Simulation summary

DFT (PBEsol) run on Mg2Pb3S3Se2 (R-3m, #166) finished: formation enthalpy = -0.84 eV atom⁻¹